{"compound": "8H-SiC", "system": "+1% uniaxial strain along [1-100]", "method": "HSE06@PBE", "calculated smallest valence-to-conduction band gap at the same k-point [eV]": 3.851, "measured": "unstrained SiC (cubic, F-43m): smallest direct gap = 6.0 eV (300 K)"}
{"compound": "In4PN3", "space_group": "P-43m", "method": "r²SCAN", "bulk elastic modulus [GPa]": 113}
{"compound": "Sr2TiSnO6", "space_group": "Fm-3m", "system": "on the lattice of Ba2TiSnO6", "method": "HSE", "calculated smallest valence-to-conduction band gap at the same k-point [eV]": 4.583}
{"compound": "SnSeTe", "system": "sheet, on the lattice of MoSeTe", "method": "GGA-PBEsol", "remark": "doubtful", "electron work function [eV]": 5.7}
{"compound": "As2S3", "system": "nanosheet, on the lattice of As2Se3", "method": "GGA-PBEsol", "valence band maximum below the vacuum level [eV]": 5.7}
{"compound": "MgO", "method": "r²SCAN", "bulk elastic modulus [GPa]": 167, "measured": "bulk modulus = 162 GPa (periclase, 298 K)"}
{"compound": "PbSnI6", "system": "nanosheet, +4.8% biaxial strain in its plane", "method": "GGA-PBEsol", "calculated Eg [eV]": 1.1}
{"compound": "AuCu3Sn4", "space_group": "P-6m2", "method": "GGA-PBEsol", "lattice constant a [Å]": 4.176, "unit cell dimension c [Å]": 20.46, "ρ_calc [g/cc]": 9.268, "mean nearest-neighbor separation [Å]": 2.604, "shortest Au–neighbor distance in the first coordination shell [Å]": 2.647, "maximum first-shell Au–neighbour separation r_max [Å]": 2.813}